{"compound": "wurtzite CoO(0001) with 5.7 bridging OH per nm² (a model of native cobalt oxide)", "system": "MoOF4 adsorbed, 1.40 nm² surface unit cell, gas-phase pressure of 10 Pa", "method": "transition-state theory on rev-vdW-DF2//r2SCAN+rVV10", "remark": "not checked against measurements; includes a rearrangement of the surface; this method nearly closes the oxide's gap", "log10 θeq of the intact molecule at 250 °C, neglecting reactions": 0.0}
{"compound": "Y/Gd co-doped o-HfO2 (nonpolar Pbcn, 3.12 cation% Y, 3.12 cation% Gd, 1.56% of O sites vacant for charge compensation)", "system": "relaxed lattice parameters and positions (zero stress), one Hf30YGdO63 SQS, no configurational averaging", "method": "r2SCAN+rVV10", "remark": "not checked against measurements", "energy relative to the polar orthorhombic Pca2_1 phase [meV per formula unit]": 87.9}
{"compound": "CrO2Cl2 on unpassivated, bare Cu(111)", "system": "1.14 intact molecules per nm²", "method": "vdW-DF2", "remark": "the same calculation in r2SCAN+rVV10 missed its lab check", "binding energy to the surface (negative if bound) [eV]": -1.69}
{"compound": "β-gallium oxide", "system": "gallium vacancy paired with a silicon-for-gallium substitution, charge -1, spin 1/2, on the Ga site with 4 O at a mean 1.84 Å and the Ga site with 4 O at a mean 1.84 Å, about Cs symmetry, nucleus: Ga with 4 O at 1.83 to 1.87 Å, 4.14 Å from the atom with the most spin, mean of 2 alike", "method": "PBEsol on HSE06 geometries", "remark": "this charge is never the stable one", "spin density integrated over the atom's Voronoi cell [electrons]": 0.000}
{"compound": "Ge–Tc pair (neutral atoms, isolated)", "system": "most stable electronic state found within the spin-unrestricted approach", "method": "scalar-relativistic r2SCAN", "net number of unpaired electrons at 1.6 Å": 3, "net number of unpaired electrons at 1.8 Å": 3}
{"compound": "dinickel silicide (Ni2Si)", "space_group": "Pnma", "system": "exactly stoichiometric", "method": "RPBE + transition-state theory with r2SCAN vibrations", "remark": "the same calculation in r2SCAN missed its lab check on diffusion in compounds; a lower path may exist", "local Arrhenius slope at 300 °C, as an activation energy, of the net-transport (not tracer) diffusivity of Si in the b direction [eV]": 2.52, "log₁₀(Db / cm² s⁻¹) for net Si transport at 100 °C (non-tracer)": -36.3, "log₁₀(Db / cm² s⁻¹) for net Si transport at 300 °C (non-tracer)": -24.5, "log₁₀(Db / cm² s⁻¹) for net Si transport at 400 °C (non-tracer)": -21.2}
{"compound": "Sr–Ru pair (neutral atoms, isolated)", "system": "lowest state found, referenced to the free atoms", "method": "scalar-relativistic Hartree-Fock", "remark": "not checked against measurements", "E_int at R = 0.8 Å [eV]": 512.1, "E_int at R = 0.9 Å [eV]": 314.6, "E_int at R = 1 Å [eV]": 193.4, "E_int at R = 1.1 Å [eV]": 120.6, "E_int at R = 1.2 Å [eV]": 76.37, "E_int at R = 1.3 Å [eV]": 48.99}
{"compound": "amorphous In-Ga mixed oxide with a molar In-to-Ga ratio of 2:1", "system": "Ga atom (bonded to 4 O; 3.51 Å from the defect) at an O vacancy (charge +2; the missing O was bonded to 3 In and 1 Ga; nearest metals In at 2.1 Å, Ga at 2.1 Å, In at 2.4 Å, In at 2.7 Å and Ga at 3.1 Å)", "method": "r2SCAN meta-GGA", "remark": "such values missed their lab check; a learned potential made the glass", "C_Q (e²qQ/h) of ⁷¹Ga [MHz]": 23.8, "ηQ": 0.28}
{"compound": "reaction Ir(cod)* + O* → Ir* + cyclo[CH(O)CH2CH2CHCHCH2CH2CH]* on Ir(111)", "system": "cod: 1,5-cyclooctadiene", "method": "RPBE//rev-vdW-DF2", "remark": "this method puts whole depositions too far uphill", "reaction energy E_rxn, non-interacting separate adsorbates [eV]": 2.51}
{"compound": "[Cu(OH)(H2O)] species in an aqueous medium", "system": "linear geom., spin mult. 1", "method": "B3LYP-D4/C-PCM with no outer waters", "Cu–OH distance [Å]": 1.836, "Cu–Ow bond distance [Å]": 1.924}
{"compound": "amorphous In-Ga mixed oxide with a molar In-to-Ga ratio of 1:1", "system": "In atom (bonded to 6 O at 2.10 to 2.37 Å), quenched structure 3, no defects", "method": "r2SCAN meta-GGA", "remark": "such values missed their lab check, which had only other elements; a learned potential made the glass", "¹¹⁵In nuclear quadrupole coupling constant (C_Q) [MHz]": 191, "ηQ": 0.87}
{"compound": "vanadium on W's site beside C on S's site in free-standing monolayer 2H-WS2", "method": "dielectric-dependent range-separated hybrid r2SCAN", "remark": "such values missed their lab check", "transition level ε(0/1+) measured from the VBM [eV]": 0.26, "transition level ε(0/1+) measured down from the CBM [eV]": 2.66, "(+1/0) charge transition level relative to the vacuum level [eV]": -6.17, "transition level ε(1−/0) measured from the VBM [eV]": 1.26, "transition level ε(1−/0) measured down from the CBM [eV]": 1.67, "(0/-1) charge transition level relative to the vacuum level [eV]": -5.17}
{"compound": "H_i near the SiO2/4H-SiC interface on the polar c-plane faces", "system": "1.0 Å into the 4H-SiC from interface 1, the Si face, (0001), of 4H-SiC against SiO2, bonded to 1 C + 1 Si at charge +1, bonded to 3 Si at charge -1", "method": "HSE06 hybrid DFT", "remark": "one site in one model; its depth differs with its charge", "total spin moment in charge state -1 [μB]": 0.00, "d_min of the H atom (bond to Si, q = -1) [Å]": 1.78, "IAO atomic charge of H for the defect in charge state -1 [e]": -0.31}
{"compound": "H-loss channel forming InH(NiPr2)⁻ in DEA to gaseous InH2(NiPr2)", "method": "ωB97M-V//ωB97X-D3(BJ)", "remark": "not checked against measurements", "minimum energy thermochemically required for the reaction at 0 K [eV]": 1.39}
{"compound": "hydroxyl-terminated α-Al2O3(0001) (15.3 μ-OH/nm²)", "system": "band of the O-H stretch of hydrogen-bonded OH bonded to two Al (the lower in wavenumber of 2 such; one mode per cell) at the reacting site after the step O-H* + Hf(MeCp)2Me(OMe) → O-Hf(MeCp)2(OMe)* + CH4, 1.4 nm² per periodic cell", "method": "r2SCAN+rVV10", "remark": "not checked against measurements; the product may have lower forms", "integrated IR absorption intensity per cell, polarised along the surface normal [km/mol]": 200}
{"compound": "amorphous In-Ga-Zn oxide (In:Ga:Zn = 1:1:2)", "system": "H atom (neighbours Zn at 1.70 Å (which has 3 O), Zn at 1.86 Å (4 O); nearest O at 2.51 and 2.54 Å; H at 2.27 Å) with the most spin in its sphere at an O vacancy holding two H (charge +1; as two H on metals; the missing O was bonded to 1 Ga and 2 Zn; nearest metals Ga at 1.9 Å, Zn at 2.0 Å, Zn at 2.2 Å, Zn at 3.2 Å and Ga at 3.3 Å)", "method": "HSE06 on r2SCAN geometries", "remark": "a learned potential made the glass; the structure isn't a minimum in HSE06; this form is never the stable one in HSE06", "s-like net spin within the atom's PAW radius [electrons]": 0.222}